Computed values

hybrid DFT (HSE06) run on alpha-GaN, silver dopant on a gallium site (Ag_Ga), charge -1, spin 1/2, about C3v symmetry, nucleus: N with 4 Ga at 1.94 to 1.96 Å, 3.04 Å from the atom with the most spin, mean of 3 alike finished: ¹⁴N principal hyperfine coupling constant (smallest in magnitude) = 1.86 MHz, ¹⁴N principal hyperfine coupling constant (middle by magnitude) = 1.88 MHz, largest-magnitude principal value of the ¹⁴N hyperfine tensor = 5.24 MHz, core-polarization correction to the ¹⁴N Fermi-contact hyperfine coupling = -1.04 MHz
hybrid DFT (HSE06) run on beta-Si₃N₄, palladium dopant on a silicon site (Pd_Si), charge +1, spin 1/2, about Cs symmetry, nucleus: N with 2 Si at 1.72 to 1.74 Å and 1 Pd at 1.96 Å, 1.96 Å from the atom with the most spin, mean of 2 alike finished: ¹⁴N principal hyperfine coupling constant (smallest in magnitude) = -2.07 MHz, ¹⁴N principal hyperfine coupling constant (middle by magnitude) = -7.70 MHz, largest-magnitude principal value of the ¹⁴N hyperfine tensor = 28.5 MHz, core-polarization correction to the ¹⁴N Fermi-contact hyperfine coupling = -9.06 MHz
hybrid DFT (HSE06) run on wurtzite AlN in P6₃mc, no. 186, beryllium dopant on an aluminum site adjacent to a carbon dopant on a nitrogen site (Be_Al–C_N), charge +1, spin 1/2, about Cs symmetry, nucleus: N with 4 Al at 1.85 to 1.91 Å, 3.16 Å from the atom with the most spin, mean of 2 alike (remark: this charge is never the stable one) finished: ¹⁴N principal hyperfine coupling constant (smallest in magnitude) = 3.96 MHz, ¹⁴N principal hyperfine coupling constant (middle by magnitude) = 3.99 MHz, largest-magnitude principal value of the ¹⁴N hyperfine tensor = 10.2 MHz, core-polarization correction to the ¹⁴N Fermi-contact hyperfine coupling = -1.89 MHz